DFT results

The initial uptake of MoCl5 after the inhibitor butylphosphonic acid (100 Pa; a full layer wherever it stays) on clean Mo(110) vs. amorphous TiO₂ with 4.1 OH/nm² (precursor at 10 Pa) was studied in transition-state theory on optB88-vdW//r2SCAN+rVV10 (no better than guessing on published processes) (remark: r2SCAN+rVV10 missed its lab check on sticking probabilities; first steps on ideal surfaces, not a film's selectivity; one patch of a glass that a learned potential made; the limits are for a further step that takes 1 s or no time; this approach missed its lab check on selectivity), where its lower limit of log10 of the uptake rate on Mo(110) over that on TiO2 (250 °C) equals -34.9 and its upper limit of log10 of the uptake rate on Mo(110) over that on TiO2 (250 °C) equals 4.0.